Calculated properties

## Np2Ni2In (P4/mbm)
LDA+SOC results
remark: not the ground state
N(E) within ~0.2 eV of E_F: 2.633 states/eV per atom
maximum site-projected spin moment: 2.743 μB
maximum absolute site-resolved orbital moment m_orb: 2.916 μB

## NiIn3 (P42/mnm), (100) surface, 6.8 Å film
HSEsol results
N(E) within ~0.2 eV of E_F: 0.540 states/eV per atom

## YRh2As2 (P4/nmm)
DFT-PBEsol results
N(E) within ~0.2 eV of E_F: 0.585 states/eV per atom

## Ti3TaC2N2 (R-3m), (11-20) face, 7.6 Å film
DFT (r2SCAN) results
N(E) within ~0.2 eV of E_F: 0.394 states/eV per atom

## Nb4W3Mo4, (110) film, about 9 Å thick (on the ordered crystal's own axes), with Ta for the outermost W
hybrid DFT (HSE06) results
N(E) within ~0.2 eV of E_F: 0.609 states/eV per atom

## LaYRuCu, thin film exposing the (110) face, about 7 Å thick, with Au for the outermost Cu
hybrid DFT (HSE06) results
N(E) within ~0.2 eV of E_F: 0.573 states/eV per atom

## SrBiAs (Cmcm), (001) surface, 8.7 Å film
DFT (r2SCAN) results
remark: doubtful: the cells may differ in a second way, such as a distortion that only some of them made, so their differences needn't come from the stated change
N(E) within ~0.2 eV of E_F: 0.358 states/eV per atom

## Sr5Ca2 (C2/c), (001) face, 15.9 Å film
DFT-PBEsol results
N(E) within ~0.2 eV of E_F: 1.492 states/eV per atom

## W2Ga2Al7 (C2/m), (010) surface, 12.2 Å film
rMS-RPBEl results
N(E) within ~0.2 eV of E_F: 0.504 states/eV per atom

## FeCoAl2 (Fm-3m), (110) surface, 4.0 Å film
hybrid DFT (HSE06) results
N(E) within ~0.2 eV of E_F: 0.176 states/eV per atom
spin polarization near E_F: 53.33 %
maximum site-projected spin moment: 3.040 μB

## UWC2 (Pnma), (001) face, 16.5 Å film
DFT (r2SCAN) results
N(E) within ~0.2 eV of E_F: 0.915 states/eV per atom

## PtAgCu2 (I4/mmm)
DFT-PBEsol results
N(E) within ~0.2 eV of E_F: 0.276 states/eV per atom
average Fermi velocity: 8.784 10⁵ m/s
VRH shear modulus G: 54.01 GPa
E_VRH: 147.4 GPa
second-order elastic constant C11: 260.2 GPa
second-order elastic constant C12: 119.4 GPa

## La3Pt2In3 (P-62m)
optPBE-vdW results
N(E) within ~0.2 eV of E_F: 0.731 states/eV per atom

## Zr2BN (Cmcm), (001) face, 12.7 Å film
HISS results
N(E) within ~0.2 eV of E_F: 0.267 states/eV per atom

## TiFe2In (P4/mmm)
DFT (r2SCAN) results
remark: doubtful
N(E) within ~0.2 eV of E_F: 0.798 states/eV per atom
average Fermi velocity: 2.720 10⁵ m/s
spin polarization near E_F: -39.45 %
maximum site-projected spin moment: 2.245 μB

## SnBiSe3 (P21/m), (010) face, 6.0 Å film
DFT (r2SCAN) results
N(E) within ~0.2 eV of E_F: 0.332 states/eV per atom